[RPBE] diffusion of the pair of substitutional Al and a vacancy on Si sites along the (211) twin boundary in C11b MoSi2 (remark: not checked against measurements): migration barrier (along [1-20]) = 1.51 eV, migration barrier (along [21-5]) = 1.51 eV, migration barrier in the easiest direction minus the bulk's = 0.95 eV
[RPBE on r2SCAN geometries] TaN (tantalum nitride) (#187), Bi diffusion by exchange with a vacancy, Ta-site substitutional–vacancy pair, vacancy also on the Ta site (remark: not checked against measurements; a structure wasn't relaxed in its final electronic state; activation energies built on it missed their lab check): migration barrier (within the (001) plane) = 3.72 eV, upper bound on the migration barrier (in all three dimensions) = 4.05 eV, top of the highest hop in which the guest moves (above the lowest guest-vacancy pair) = 1.82 eV
[r2SCAN] cubic zinc sulfide, interstitial Pd diffusion, path: the lowest for long-range travel, charge 0 (remark: not checked against measurements): migration barrier = 0.38 eV, migration volume (positive if pressure raises the barrier) = 4.5 Å³, slope of the migration barrier with tensile biaxial strain in the (001) plane (minimum over orientations) = -19 meV/%, slope of the migration barrier with tensile biaxial strain in the (001) plane (maximum over orientations) = -16 meV/%, slope of the migration barrier with tensile strain under uniaxial stress along [110] (minimum over orientations) = -21 meV/%, slope of the migration barrier with tensile strain under uniaxial stress along [110] (maximum over orientations) = 4 meV/%
[RPBE] migration of the complex of substitutional Cu and a vacancy on Al sites along the Σ3 (112) symmetric tilt grain boundary about [11̄0] in CsCl-structured IrAl (remark: not checked against measurements): migration barrier (along [1-10]) = 2.31 eV, migration barrier (along [11-1]) = 2.98 eV, migration barrier in the easiest direction minus the bulk's = 0.01 eV, migration barrier in the easiest direction minus the bulk's, plus the segregation energy = 0.50 eV
[RPBE on r2SCAN geometries] ZrC (zirconium carbide) (#225), Au diffusion by exchange with a vacancy, C-site substitutional–vacancy pair, vacancy also on the C site (remark: not checked against measurements; activation energies built on it missed their lab check): migration barrier (in all three dimensions) = 3.25 eV, top of the highest hop in which the guest moves (above the lowest guest-vacancy pair) = 2.13 eV
[r2SCAN] diffusion of the interstitial O along the (103)[010] symmetric tilt grain boundary in C11b WSi2 (remark: not checked against measurements): migration barrier (along [010]) = 0.66 eV, migration barrier (along [-301]) = 2.09 eV, migration barrier in the easiest direction minus the bulk's = -0.29 eV, migration barrier in the easiest direction minus the bulk's, plus the segregation energy = -1.74 eV
[PBEsol on r2SCAN geometries] IrO2 (P42/mnm), Si migration by the vacancy mechanism, on Ir's site, paired with a vacancy of Ir (remark: not checked against measurements; activation energies built on it missed their lab check): migration barrier (in all three dimensions) = 4.17 eV, top of the highest hop in which the guest moves (above the lowest guest-vacancy pair) = 2.75 eV
[RPBE] diffusion of the interstitial B along the (101) twin boundary in MnP-type NiSi (remark: not checked against measurements; a path might leave an antisite behind): migration barrier (along [010]) = 1.34 eV, migration barrier (along [-101]) = 1.34 eV, migration barrier in the easiest direction minus the bulk's = 0.55 eV, migration barrier in the easiest direction minus the bulk's, plus the segregation energy = -1.36 eV
[PBEsol on r2SCAN geometries] Ru (ruthenium) (#194), Ir diffusion by exchange with a vacancy, Ru-site substitutional–vacancy pair, vacancy also on the Ru site (remark: not checked against measurements): migration barrier (within the (001) plane) = 2.64 eV, upper bound on the migration barrier (in all three dimensions) = 2.75 eV, top of the highest hop in which the guest moves (above the lowest guest-vacancy pair) = 2.64 eV, solute-vacancy binding energy (positive if they attract) = 0.10 eV
[RPBE] diffusion of the pair of substitutional Si and a vacancy on Cu sites along the Σ5 (310)[001] symmetric tilt grain boundary in θ-CuAl2 (remark: not checked against measurements; the defect's lowest form includes an antisite, and might come apart; a path might leave an antisite behind; a lower path may exist): migration barrier (along [001]) = 1.05 eV, migration barrier (along [1-30]) = 2.07 eV, migration barrier in the easiest direction minus the bulk's = 0.16 eV, migration barrier in the easiest direction minus the bulk's, plus the segregation energy = -0.22 eV
[RPBE on r2SCAN geometries] Ni2Al3 (P-3m1), Li migration by the vacancy mechanism, on Al's site, paired with a vacancy of Al (remark: not checked against measurements; an upper bound; activation energies built on it missed their lab check): migration barrier (within the (001) plane) = 0.79 eV, upper bound on the migration barrier (in all three dimensions) = 1.05 eV, top of the highest hop in which the guest moves (above the lowest guest-vacancy pair) = 0.22 eV
[PBEsol on r2SCAN geometries] Ru₂Al₃ (#139), Sc diffusion by exchange with a vacancy, Al-site substitutional–vacancy pair, vacancy also on the Al site (remark: not checked against measurements; an upper bound; activation energies built on it missed their lab check): migration barrier (within the (001) plane) = 1.18 eV, upper bound on the migration barrier (in all three dimensions) = 3.67 eV, top of the highest hop in which the guest moves (above the lowest guest-vacancy pair) = 0.64 eV